{"compound": "Sn3Si", "space_group": "#122", "method": "LAK", "remark": "doubtful: it includes the strain energy of another functional's geometry", "energy of mixing from Sn and Si in the I41/amd structure [meV/atom]": 112.5}
{"compound": "SnSi", "space_group": "#119", "method": "GFN1-xTB (tight binding)", "energy of mixing from Sn and Si in the I41/amd structure [meV/atom]": 76.07}
{"compound": "SnSi3", "space_group": "#122", "method": "PBEsol", "remark": "doubtful: it includes the strain energy of another functional's geometry", "energy of mixing from Sn and Si in the I41/amd structure [meV/atom]": 115.2}